Rb7DyFe6O2(PO4)8 in P-1
functional: r2SCAN+U
average volume per atom: 14.7 A^3/atom

CdZnO2 in Cmc21
functional: r²SCAN
average volume per atom: 12.9 A^3/atom

Ag$_5$Ga$_7$Sr in Imm2
functional: r²SCAN
average volume per atom: 18.6 A^3/atom

AsKO$_6$Te in P312
functional: r²SCAN
average volume per atom: 14.7 A^3/atom

AlGa$_2$Hf$_2$ in Fdd2
functional: r²SCAN
average volume per atom: 17.5 A^3/atom

CaI$_2$·2H$_2$O in C2/m
functional: r2SCAN+rVV10
average volume per atom: 19.6 A^3/atom

C$_{14}$H$_7$N$_4$O$_{12}$Rb in P$\bar{1}$
functional: r2SCAN+rVV10
average volume per atom: 11.1 A^3/atom

Cl$_6$Co$_2$KTl in C2/c
functional: r2SCAN+U+rVV10
average volume per atom: 28.4 A^3/atom

AsLa$_2$Pt$_6$ in C2/m
functional: r²SCAN
average volume per atom: 19.2 A^3/atom

Au$_3$Mg$_2$Sr in Cmcm
functional: r²SCAN
average volume per atom: 22.8 A^3/atom

Ac$_2$B$_4$Ir$_5$ in Fmmm
functional: r²SCAN
average volume per atom: 15.0 A^3/atom

Mg3H5F in P2/m
functional: r²SCAN
average volume per atom: 10.2 A^3/atom

AgSSe in P2/m
functional: r²SCAN
average volume per atom: 23.1 A^3/atom

C$_{17}$H$_{11}$Cl$_2$N$_3$O in P$\bar{1}$
functional: r2SCAN+rVV10
average volume per atom: 11.0 A^3/atom

V2MoSe2S4 in P3m1
functional: r2SCAN+rVV10
average volume per atom: 19.2 A^3/atom

filled skutterudite Fe$_4$NpP$_{12}$
functional: r²SCAN
average volume per atom: 13.7 A^3/atom

YCuGa3 in I-4m2
functional: r²SCAN
average volume per atom: 17.5 A^3/atom

ZrCo2P2 in I4/mmm
functional: r²SCAN
average volume per atom: 12.7 A^3/atom

K4U3NpO12 in Im-3m
functional: r2SCAN+U
average volume per atom: 15.9 A^3/atom

C$_{18}$H$_{15}$IO in P2$_1$
functional: r2SCAN+rVV10
average volume per atom: 10.1 A^3/atom

AgBaPdSb$_2$ in I$\bar{4}$m2
functional: r2SCAN+rVV10
average volume per atom: 25.6 A^3/atom

Br$_6$Cl$_2$Mn$_3$Na$_2$ in R$\bar{3}$m
functional: r2SCAN+U+rVV10
average volume per atom: 27.4 A^3/atom

C17H13FO2 in P-1
functional: r2SCAN+rVV10
average volume per atom: 9.2 A^3/atom

Au$_9$Mn$_2$Pd in P4/mmm
functional: r²SCAN
average volume per atom: 17.0 A^3/atom